{"compound": "clean Mo(110) vs. amorphous SiO₂ with 4.1 OH/nm²", "system": "initial uptake of MoCl5 after the inhibitor tris(dimethylamino)(methyl)silane (100 Pa; a full layer wherever it stays), precursor partial pressure 10 Pa", "method": "transition-state theory on r2SCAN+rVV10 (no better than guessing on published processes)", "remark": "this method missed its lab check on sticking probabilities; first steps on ideal surfaces, not a film's selectivity; one patch of a glass that a learned potential made; the slab has a lower form; this approach missed its lab check on selectivity; uptake on Mo(110) may be too high; uptake on SiO2 is rough", "log10 of the uptake rate on Mo(110) over that on SiO2 (250 °C)": 3.4, "log10 of the uptake rate on Mo(110) over that on SiO2 (400 °C)": 3.6}
{"compound": "charge-compensated Y-doped tetragonal Hf₀.₅Zr₀.₅O₂ (P42/nmc) with Y on 6.25% of cation sites and vacancies on 1.56% of O sites", "system": "in-plane cell vectors of the polar phase's (111) plane scaled by +2% biaxial strain, own orientation of lowest energy, one special quasi-random Hf₁₅Zr₁₅Y₂O₆₃ cell", "method": "HSE06 on r2SCAN+rVV10 geometries", "remark": "not checked against measurements; the tetragonal cell is distorted, and is tetragonal only on average", "theoretical band gap (counting any defect levels) [eV]": 5.48}
{"compound": "clean (110) surface of molybdenum", "system": "C atom (bonded to 3 F and C) of intact adsorbed CF3COOH, surface coverage 0.89 nm⁻²", "method": "r2SCAN on r2SCAN+rVV10 geometries", "Bader charge of C (ground state) [e]": 1.83, "Bader charge of C (with the core hole, counting its charge) [e]": 0.85, "adsorbate's gain of Bader electrons with the core hole (which overstates the charge transfer)": 0.51}
{"compound": "fluorinated anatase TiO2(101), with 5.2 terminal F and 5.2 bridging F per nm²", "method": "HSE06//r2SCAN+rVV10", "remark": "a thin slab's edges, which may be those of its other face", "valence band maximum relative to the vacuum level [eV]": -10.46, "conduction band minimum relative to the vacuum level [eV]": -6.49}